Calculated properties

According to DFT-r2SCAN, monoclinic NbV6Mo2 [C2/m, no. 12] has a stiffness coefficient c11 of 276 GPa, a stiffness coefficient c12 of 126 GPa, a stiffness coefficient c13 of 159 GPa, a stiffness coefficient c22 of 307 GPa, a stiffness coefficient c23 of 136 GPa and a stiffness coefficient c33 of 297 GPa.

According to r2SCAN+rVV10, triclinic C12H16Cd5Cl2N28O2 [P-1, no. 2] has a m_e* of 2.70 m_0.

According to DFT-r2SCAN, hexagonal PaSi2 [P6/mmm, no. 191] has an E_f of -0.52 eV atom⁻¹.

At the DFT-r2SCAN level, monoclinic Mg3HfZr2N6 [C2/m, no. 12] shows an E_f of -1.62 eV atom⁻¹.

At the r2SCAN+U level, monoclinic LiTlCuF6 [C2/c, no. 15] shows a V_zz at the Li nucleus of -0.054 ×10²¹ V/m², a quadrupole asymmetry parameter for lithium of 0.61, an absolute value of the nuclear quadrupole coupling constant of lithium of 0.052 MHz, a highest Li NQR frequency of 0.028 MHz, a V_zz at the Tl nucleus of 13.7 ×10²¹ V/m² and a quadrupole asymmetry parameter for thallium of 0.26.

At the r2SCAN+U+rVV10 level, trigonal Cs3CdMn2Cl9 [P-3m1, no. 164] shows an E_hull of 3 meV per atom and a mass per unit volume of 3.85 g cm⁻³.

At the r2SCAN+rVV10 level, monoclinic ScPuCl5 [C2/c, no. 15] shows a size of the spin moment per scandium atom with spin-orbit interaction included of 0.22 Bohr magnetons, a size of the spin moment per plutonium atom with spin-orbit interaction included of 5.08 Bohr magnetons and a net spin magnetisation including spin-orbit coupling of 5.86 μB per formula unit.

At the DFT-r2SCAN level, BaPbZn2F8 [I-4] shows a zinc 3d occupation number per atom of 9.9, a centre of gravity of the occupied Zn 3d states with respect to the top of the valence band of -3.27 eV, a fluorine 2p occupation number per atom of 5.8 and a centre of gravity of the occupied F 2p states with respect to the top of the valence band of -2.47 eV.

At the DFT-r2SCAN level, Zr3Rh [Cmcm] shows a d_NN(Zr–Rh) of 2.68 Å.

At the DFT-r2SCAN level, rhombohedral Ti4Co3Ir [R-3m, no. 166] shows a ρλ figure of merit along the worst transport axis of 14.0 ×10⁻¹⁶ Ω m² and a degree of spin polarization of the current of 28 %.

According to r2SCAN+U, tetragonal Ba2YCr3O8 [P4/mmm, no. 123] has a magnetic moment per atom of 0.24 Bohr magnetons per atom.

According to DFT-r2SCAN, monoclinic TaCrSi4 [C2/m, no. 12] has a bare conduction-electron plasma energy E_p of 3.81 eV, a lowest bare plasma energy over all polarisations of 2.76 eV, a lowest plasmon energy ħω_pl of 21.30 eV, a solar energy absorption of an opaque layer of 52 %, a T_vis of a 10 nm film of 19 % and a hyperbolic spectral bandwidth Δ(ħω) of 0.00 eV.

According to r2SCAN+rVV10, monoclinic AgCoTe4 [C2/m, no. 12] has a silver 4d occupation number per atom of 9.8, a band center ε_4d − E_F of occupied Ag states of -4.99 eV, a cobalt 3d occupation number per atom of 8.0, a band center ε_3d − E_F of occupied Co states of -1.83 eV, a tellurium 5s occupation number per atom of 1.9 and a band center ε_5s − E_F of occupied Te states of -11.68 eV.

According to DFT-r2SCAN, monoclinic NiPtP [P2_1/m, no. 11] has a stiffness coefficient c11 of 230 GPa, a stiffness coefficient c12 of 158 GPa, a stiffness coefficient c13 of 157 GPa, a stiffness coefficient c22 of 266 GPa, a stiffness coefficient c23 of 191 GPa and a stiffness coefficient c33 of 279 GPa.

At the DFT-r2SCAN level, SrNiRuB2 [I-4m2] shows a V_zz at the Sr nucleus of -9.67 ×10²¹ V/m², a quadrupole asymmetry parameter for strontium of 0.00, an absolute value of the nuclear quadrupole coupling constant of strontium of 71.3 MHz, a highest Sr NQR frequency of 11.9 MHz, a V_zz at the Ni nucleus of 1.79 ×10²¹ V/m² and a quadrupole asymmetry parameter for nickel of 0.00.

At the r2SCAN+rVV10 level, orthorhombic Cs2Pa2S5 [Cmce, no. 64] shows a magnetic moment per atom of 0.22 Bohr magnetons per atom.